rev-vdW-DF2 gives the reaction Cu(acac)2* → Cu(acac)* + acac* on Al-terminated θ-CuAl2(001) precovered with 15.9 Al per nm² (1.83 nm² cell, acac: acetylacetonate) (remark: the saddle is mainly another motion than the bond's breaking) a Cu-O distance in the transition state (breaking bond) of 2.06 Å, a magnitude of the transition state's imaginary frequency (rigid slab) of 6 cm-1, a net Bader charge on the adsorbate in the transition state of -2.67 e and a zero-point correction to the forward barrier of -0.01 eV. RPBE-D3//r²SCAN+rVV10 predicts that hexafluoroacetylacetone (enol) adsorbed on dried amorphous SiO2, with strained, exposed Si and 1.4 free OH per nm² (coverage 0.69 per nm², reacted: split into C5HO2F6 (on Si) and H (on O), 1 O-H bond opened) (remark: the same calculation in r2SCAN+rVV10 missed its lab check; one small patch, and a learned potential made the glass; the surface is metastable, as it has a lower form; other products may be lower) has a reactive adsorption energy from the gas (negative if exothermic) of -2.17 eV. r2SCAN predicts that a freestanding nanowire (growth direction [111], diameter 0.44 nm) of cubic RuAl (space group Pm-3m) (wire stoichiometry Al<sub>3</sub>Ru<sub>3</sub>, 6 atoms in the 1D unit cell) has a share of the bulk's bonds lost in the ideal cut (bonds of up to 3.1 Å) of 57 % and a share of undercoordinated atoms in the ideal cut of 100 %. r²SCAN+rVV10 predicts that Ir(111), with a quarter layer of O in fcc hollows (2×2), after adsorbing 7.9 Cl per nm² (A = 1.02 nm² per surface cell) has a number of broken back bonds in the cell of 0.0. RPBE-D3//r²SCAN+rVV10 predicts that F<sub>2</sub> on clean MgO(100) (coverage 0.71 per nm², reacted: split into 2 × F (on Mg), 1 F-F bond opened) (remark: not checked against measurements) has a reactive adsorption energy from the gas (negative if exothermic) of -3.82 eV. rev-vdW-DF2 predicts that the band of the bend of OH bonded to two Hf (the 4th highest in wavenumber of 4 such; one mode per cell) at the reacting site after the step O-H* + SiMe3(NMe2) → O-SiMe3* + HNMe2 on hydroxylated (-111) surface of monoclinic HfO<sub>2</sub> with 2.3 terminal OH/nm² and 2.3 bridging OH/nm² (A<sub>cell</sub> = 1.3 nm²) (remark: such values missed their lab check in r2SCAN+rVV10; the product may have lower forms) has a harmonic wavenumber of 721 cm-1. r²SCAN+rVV10 gives the ligand transfer F* + Al(CH3)3 → CH3* + AlF(CH3)2, which hands CH3 to a top Al atom (originally bonded to 3 O and 3 F) on fluorinated (0001)-oriented alpha-phase Al<sub>2</sub>O<sub>3</sub>, fluorine areal density 15.3×10¹⁴ cm⁻² (A = 1.37 nm² per surface cell) a zero-point correction to the activation barrier (from the adsorbed state) of -0.01 eV, a zero-point correction to the transition-state energy (relative to the separated reactants) of 0.00 eV and a zero-point correction to the adsorption energy before reaction of 0.01 eV. RPBE//r²SCAN+rVV10 gives the etch step (*Si)GeCl3 → *SiCl + GeCl2(g) (GeCl2 leaving; once the site has reacted with 2 Cl2; Ge in place of the reacting Si atom) on Si(100)(2×1)-Cl, one Cl atop each dimer atom (A = 1.18 nm² per surface cell) (remark: not checked against measurements; includes the strain of a crowded layer) a reaction energy (to the adsorbed products, before desorption) of -1.73 eV. ωB97M-V//ωB97X-D3(BJ) predicts that HfF<sub>3</sub>⁺ formation from gas-phase HfHF<sub>3</sub> (e⁻ + HfHF<sub>3</sub> → HfF<sub>3</sub>⁺ + H + 2e⁻) (remark: not checked against measurements) has a thermochemical threshold energy at 0 K of 11.44 eV. r²SCAN-D4/SMD//B3LYP-D4 gives the aqueous cleavage of the Si-O bond of SiF3-OSiF3 (a cluster model of SiO2) by HF with H3O⁺ (3 further explicit waters, etchant at 1 mol/L, its parts already together, associative path) (remark: this method missed its lab check) a Gibbs energy of the product complex relative to the separated reactants (25 °C) of 30.9 kJ/mol. r2SCAN gives interstitial fluorine in an m-ZrO<sub>2</sub>(010) stack contacted on both sides by TiN(001) electrodes, with an O excess of 5.5 nm⁻² (2.1 Å from the terminating plane of the electrode at interface 1, density per area 9.2×10¹³ cm⁻²) (remark: one site in one model; includes a wider rearrangement of the stack; only its sign was checked against measurements) a shift of the electron barrier (positive if the effective work function rises) of 0.03 eV. rev-vdW-DF2 gives RhCl(CO)<sub>2</sub>* on Rh(211) (remark: this method missed its lab check on binding energies; some starts fell apart, so it may be short-lived) a harmonic free energy of adsorption at 10 Pa (200 °C) of -3.04 eV, a harmonic free energy of adsorption at 10 Pa (300 °C) of -2.77 eV and a harmonic free energy of adsorption at 10 Pa (400 °C) of -2.50 eV. r²SCAN+rVV10//rev-vdW-DF2 predicts that surface-bound SiCl<sub>4</sub> on silicon-terminated TaSi<sub>2</sub>(10-12) (remark: the same calculation in rev-vdW-DF2 missed its lab check on binding energies) has a harmonic free energy of adsorption at 10 Pa (200 °C) of 0.75 eV, a harmonic free energy of adsorption at 10 Pa (300 °C) of 0.98 eV and a harmonic free energy of adsorption at 10 Pa (400 °C) of 1.21 eV. ωB97M-V//PBE0-D3(BJ) gives the gas-phase reaction CrO2(NMe2)2 → CrO2(NMe2) + NMe2 (remark: not checked against measurements; unsure, as CCSD(T) disagrees) a bond dissociation enthalpy at 298 K of 205.7 kJ/mol, a Gibbs energy of reaction at 298 K and 1 bar of 147 kJ/mol, a Gibbs energy of reaction at 500 K and 1 bar of 106 kJ/mol and a Gibbs energy of reaction at 700 K and 1 bar of 66 kJ/mol. r2SCAN gives a Zn atom (bonded to 4 O; 3.86 Å from the defect) at an O vacancy (charge +2; the missing O was bonded to 1 Ga and 2 Zn; nearest metals Zn at 2.5 Å, Zn at 2.5 Å, Ga at 2.9 Å, Ga at 3.1 Å and Ga at 3.4 Å) in gallium zinc oxide (amorphous, 1 Ga per 2 Zn) (remark: such values missed their lab check; a learned potential made the glass; includes a lasting rearrangement of the glass) a quadrupole coupling C_Q of ⁶⁷Zn of 28.4 MHz and a field-gradient asymmetry η of 0.67. rev-vdW-DF2//r²SCAN+rVV10 predicts that the reaction Cu(dmae)2* → Cu vacancy + Cu(dmae)2(g) (dmae = 2-dimethylaminoethoxide) at a top Cu atom (originally bonded to 4 Cl) on CuCl<sub>2</sub>(001) facet (A = 1.67 nm² per surface cell) (remark: not checked against measurements; a ligand is more a radical than an anion; a lower magnetic state may exist; a state may be metastable; its electronic state is in doubt) has a desorption energy of the etch product of 2.32 eV. HSE06 band edges on the r²SCAN+rVV10 line-up gives a shorted metal-ferroelectric-metal structure of Pca2_1 Hf<sub>0.5</sub>Zr<sub>0.5</sub>O<sub>2</sub>(001) with Ti-terminated TiN(111) as top and bottom electrodes (t<sub>FE</sub> = 8 cation layers, ordered cations, B1-TiN strained to the FE lattice, abrupt monodomain model, P vs. cubic fluorite) (remark: this method missed its lab check; the film became distorted at an interface) an electron barrier (interface that the polarization points away from) of 1.27 eV, an electron barrier (interface that the polarization points toward) of 0.94 eV, a hole barrier (interface that the polarization points away from) of 4.46 eV and a hole barrier (interface that the polarization points toward) of 4.80 eV. PBE0-D3(BJ) on r²SCAN+rVV10 geometries gives one He atom in fluorosilicate glass (SiOF) with 7% F (modelled as Si36F8O68) (at one cell's bottleneck, in a ring of 7 Si and 7 O atoms, centred 2.1 Å from the nearest atom of the undisturbed glass, closest contact He to O 2.37 Å) (remark: not checked against measurements; the glass is a bond-switching model) a barrier to permeation (highest point of the easiest path through the glass, relative to the free gas) of 0.18 eV and a barrier to diffusion (highest point of the easiest path through the glass, relative to the lowest site) of 0.23 eV. PBEsol on HSE06 geometries predicts that an O vacancy with added 2 F (charge 0; 1.2 Å into the amorphous Al2O3 from the interface at the N face (000-1) of Al0.25Ga0.75N; nearest its centre are F at 1.0 Å, F at 1.2 Å and Al at 1.7 Å) in a stack of Al<sub>2</sub>O<sub>3</sub> on (0001) Al<sub>0.25</sub>Ga<sub>0.75</sub>N (remark: atoms' shifts narrowly missed their lab check; one small model of the interface; the glass has partly ordered) has an initial-state N 1s binding-energy shift caused by the defect (one atom 4.0 Å from the defect's centre) of -0.03 eV. HSE06 ΔSCF on r²SCAN+rVV10 geometries predicts that a Cl atom (bonded to Hf) of intact adsorbed HfCl4 on Si<sub>3</sub>N<sub>4</sub>(0001) (β phase, NH<sub>2</sub>: 6.0 nm⁻², NH: 6.0 nm⁻²) (adsorption density 0.67 nm⁻²) (remark: its lab check passed, but had no case like this) has a core-level Cl 2p3/2 binding energy (from the vacuum level of the adsorbate-free surface, calibrated to one measured line) of 202.95 eV. HSE06 on r²SCAN geometries gives an O atom (bonded to 1 In, 1 Ga and 2 Zn at 1.84 to 2.51 Å) in amorphous InGaZnO4 (defect-free, quenched sample 8) (remark: such values missed their lab check; a learned potential made the glass) a quadrupole coupling C_Q of ¹⁷O of 2.74 MHz. CCSD(T)//PBE0-D3(BJ) predicts that the gas-phase reaction SiF3(NEtMe) → SiF2(NEtMe) + F has a bond dissociation enthalpy at 298 K of 682.8 kJ/mol. B2GP-PLYP-D3(BJ)//ωB97X-D3(BJ) gives the gas-phase ion-pair formation e⁻ + BMe(OH) → B(OH)⁺ + CH3⁻ + e⁻ (remark: not checked against measurements) a thermochemical threshold energy at 0 K of 11.97 eV. DD-PBE0 predicts that an O vacancy in amorphous In-Ga-Zn oxide (In:Ga:Zn = 5:1:6) (Fermi level at the conduction band minimum, against ½O2) (remark: a learned potential made the glass; not checked against measurements) has a standard deviation over samples of the formation energy at the most stable site (charge +2) of 0.36 eV and a standard deviation over samples of the formation energy at the most stable site (charge 0) of 0.20 eV. CCSD(T)//ωB97X-D3(BJ) predicts that WOF<sub>4</sub> + SiH<sub>4</sub> → W(SiH<sub>3</sub>)(OH)F<sub>4</sub> (addition, gas phase) (remark: not checked against measurements) has a reaction enthalpy at 298 K of 130.1 kJ/mol. r2SCAN predicts that polar orthorhombic (Pca21) HfO<sub>2</sub> with Ca on 3.12% of the cation sites and compensating vacancies on 1.56% of the O sites ((001)-oriented film, ε = +1% (biaxial), one Hf<sub>31</sub>CaO<sub>63</sub> special quasirandom structure, monodomain, x1 along the long cell axis, x3 along P referenced to fluorite) (remark: not checked against measurements) has a piezoelectric constant d33,f of a clamped film (along its normal) of -4.01 pm/V. HSE06 predicts that a Mg dopant on a Hf site (MgHf) in monoclinic ordered Hf<sub>0.5</sub>Zr<sub>0.5</sub>O<sub>2</sub> (space group P2<sub>1</sub>) (alloy with ordered site occupancies) has a lowest stable charge of -2 e. HSE06 on r²SCAN geometries predicts that an Al atom inserted into amorphous HfO<sub>2</sub> (Fermi level in the centre of the gap) (remark: not checked against measurements; a learned potential made the glass) has a most stable charge state of 3 e. scalar-relativistic ωB97M-V predicts that the isolated neutral V–W diatomic system (most stable electronic state found, E = 0 for the dissociated atoms) (remark: not checked against measurements; lacks spin-orbit coupling, which matters here) has an interaction energy (1 Å apart) of 121.6 eV, an interaction energy (1.1 Å apart) of 70.37 eV, an interaction energy (1.2 Å apart) of 39.64 eV, an interaction energy (1.3 Å apart) of 21.15 eV, an interaction energy (1.4 Å apart) of 10.32 eV and an interaction energy (1.5 Å apart) of 4.358 eV. r2SCAN predicts that H at a vacancy trap on the Mo sublattice of hexagonal MoP (space group P-6m2) (Mo vacancy creation plus H insertion beside 2 Mo, chemical potentials set by H<sub>2</sub> gas and pure molybdenum) (remark: not checked against measurements) has a solution energy (without zero-point energy) of 2.31 eV and a solution energy (with zero-point energy) of 2.36 eV. r2SCAN predicts that a Ga atom (bonded to 5 O; 3.19 Å from the defect) at interstitial H (charge -1; as H on metal; nearest metals In at 1.7 Å, Ga at 1.9 Å, Zn at 2.9 Å, Ga at 3.0 Å and Ga at 3.2 Å) in amorphous In-Ga-Zn oxide (In:Ga:Zn = 3:1:2) (remark: not checked against measurements; a learned potential made the glass; usually not the lowest form at this charge; without the cell's charged background, about 0.2 eV higher per unit of positive charge; with the core hole its sign may differ) has an initial-state Ga 1s binding-energy shift (relative to its element's mean in the defect-free film) of 0.22 eV and an initial-state Ga 1s binding-energy shift (relative to the same atom without the defect) of -0.14 eV. PBEsol predicts that Mo_6/GaN(10-10) (clean surface) (best structure from the search, no reaction with the substrate) (remark: the same calculation in r2SCAN+rVV10 missed its lab check; a larger cell may hold a lower, longer shape; rests on an intact structure that is metastable against reacting with the surface; the program warned about an electronic state; the flat form isn't level) has an energy to split into adsorbed clusters of 4 and 2 atoms of 2.36 eV and an energy to split into adsorbed clusters of 3 and 3 atoms of 3.03 eV.